[r²SCAN] HfTi₂N₂ (Immm), external pressure of 10 GPa: density of states within about 0.2 eV of the Fermi level = 0.386 states/eV per atom
[PBEsol+SOC] TaCrC (P3m1): density of states within about 0.2 eV of the Fermi level = 0.448 states/eV per atom
[SOGGA11] Ti₂NbIn (P4/mmm): density of states within about 0.2 eV of the Fermi level = 1.049 states/eV per atom, mean Fermi velocity = 3.079 10⁵ m/s
[vdW-DF3-opt2] BeCuGe2As4 (I-42m): density of states within about 0.2 eV of the Fermi level = 0.382 states/eV per atom
[GGA-PBEsol] Sc₂AgGa (P4/mmm): density of states within about 0.2 eV of the Fermi level = 0.952 states/eV per atom, shear modulus (Hill average) = 38.44 GPa, Young's modulus (Hill average) = 101.0 GPa, elastic constant C11 = 161.3 GPa, elastic constant C12 = 32.65 GPa, elastic constant C13 = 77.01 GPa
[TM] La₂CoRh₂Ni (C2/m), [010] axis strained uniaxially by -0.8%: density of states within about 0.2 eV of the Fermi level = 0.768 states/eV per atom
[GGA-PBEsol] Ti4PAsBiSb (P2/m), -1.5% biaxial strain in the (001) plane: density of states within about 0.2 eV of the Fermi level = 0.648 states/eV per atom, energy relative to the unstrained cell = 4.039 meV/atom, mean in-plane stress, positive in tension = -2.331 GPa
[MGGAC] Mo3Cu (P2/m): density of states within about 0.2 eV of the Fermi level = 0.714 states/eV per atom, mean Fermi velocity = 4.295 10⁵ m/s
[r²SCAN] Y₃IrNi₂Al₃ (P6̄2m), at the lattice parameters of Y₃IrPd₂Al₃: density of states within about 0.2 eV of the Fermi level = 0.745 states/eV per atom
[r²SCAN] Sc₄SbTe₄ (C2/m), [001] axis strained uniaxially by -2%: density of states within about 0.2 eV of the Fermi level = 0.343 states/eV per atom, energy relative to the unstrained cell = 2.263 meV/atom, uniaxial stress, positive in tension = -1.321 GPa
[GGA-PBEsol] LaNiAs (P63/mmc): density of states within about 0.2 eV of the Fermi level = 0.432 states/eV per atom
[SCAN+rVV10] NbAl (P2₁/m): density of states within about 0.2 eV of the Fermi level = 0.498 states/eV per atom, mean Fermi velocity = 4.471 10⁵ m/s
[rSCAN] MgTaSb (P4/nmm): density of states within about 0.2 eV of the Fermi level = 0.625 states/eV per atom
[LDA] CaIn₃ (Fm3̄m) (remark: doubtful): density of states within about 0.2 eV of the Fermi level = 0.522 states/eV per atom, mean Fermi velocity = 9.304 10⁵ m/s
[LDA] MoRuHg (I4mm): density of states within about 0.2 eV of the Fermi level = 0.750 states/eV per atom, mean Fermi velocity = 4.299 10⁵ m/s
[GGA-PBEsol] Ga₄AlN₂As₃ (R3m): density of states within about 0.2 eV of the Fermi level = 0.067 states/eV per atom